crystal & space group & case & method & harmonic mean of the directional hole effective masses [m0] \\
\hline
ordered In0.75Al0.25P0.5As0.5 & Cm, no. 8 & +2% biaxial strain parallel to (001), zero out-of-plane strain & vdW-DF-C09 & 0.094 \\